First-principles data

compound & space group & system & functional & result \\
\hline
TiMo$_{2}$C$_{3}$ & P-6m2, no. 187 & - & SevenNet-l3i5 (machine-learned potential) & lowest optical phonon at the zone centre (negative if imaginary) 69.14 cm⁻¹ \\
Zn$_{2}$Ta$_{2}$O$_{7}$ & Fd-3m, no. 227 & - & PBE & lowest optical phonon at the zone centre (negative if imaginary) -119.5 cm⁻¹; mean electronic relative permittivity 5.999; long-wavelength refractive index (mean over directions) 2.449; birefringence (extraordinary less ordinary index) 0.000 \\
L12 PdCu3 & Pm-3m & +1% biaxial strain in the (001) plane & PET-OMat-S (machine-learned potential) & lowest optical phonon at the zone centre (negative if imaginary) 139.7 cm⁻¹ \\
Bi$_{2}$InGaO$_{6}$ & P-3m1, no. 164 & - & SevenNet-l3i5 (machine-learned potential) & lowest optical phonon at the zone centre (negative if imaginary) -198.3 cm⁻¹ \\
YCoGa$_{5}$ & P4/mmm, no. 123 & under 1.5 GPa & r²SCAN & lowest optical phonon at the zone centre (negative if imaginary) 89.40 cm⁻¹ \\
SnSi$_{3}$ & P-4m2, no. 115 & +2.25% [110] uniaxial strain, lateral dimensions fixed & GFN1-xTB (tight binding) & lowest optical phonon at the zone centre (negative if imaginary) 79.85 cm⁻¹ \\
CsCl-type AuZn & - & -1% equibiaxial strain in (001) & PET-MAD-S 1.6 (machine-learned potential) & lowest optical phonon at the zone centre (negative if imaginary) 130.8 cm⁻¹ \\
NbAl$_{2}$ & I4/mmm, no. 139 & - & PBEsol & lowest optical phonon at the zone centre (negative if imaginary) 227.9 cm⁻¹ \\
CdZnSSe & P3m1, no. 156 & under 6 GPa & PBEsol & lowest optical phonon at the zone centre (negative if imaginary) 29.25 cm⁻¹ \\
NbTa & P4/mmm, no. 123 & - & PBE & lowest optical phonon at the zone centre (negative if imaginary) 116.1 cm⁻¹ \\
CaMgF$_{4}$ & Cmmm, no. 65 & - & PBE & lowest optical phonon at the zone centre (negative if imaginary) 68.35 cm⁻¹; mean electronic relative permittivity 2.045; long-wavelength refractive index (mean over directions) 1.430 \\
indium monoselenide (InSe) & - & ultrathin sheet, isotropic in-plane strain of +3% & r²SCAN & lowest optical phonon at the zone centre (negative if imaginary) 67.79 cm⁻¹ \\
SrCd2P2 & P-3m1 & - & LDA & lowest optical phonon at the zone centre (negative if imaginary) 77.14 cm⁻¹ \\
magnesium tin nitride (MgSnN$_{2}$) & R3m, no. 160 & - & PET-OMAD-S (machine-learned potential) & lowest optical phonon at the zone centre (negative if imaginary) 122.2 cm⁻¹ \\
Ag2CO3 & P21/m & +3% biaxial strain in the (100) plane & PET-OMAD-S+D3(BJ) (machine-learned potential) & lowest optical phonon at the zone centre (negative if imaginary) 20.37 cm⁻¹ \\
GaAl & R-3m & -2% biaxial strain in the (0001) plane & PET-OMAD-S (machine-learned potential) & lowest optical phonon at the zone centre (negative if imaginary) 82.19 cm⁻¹ \\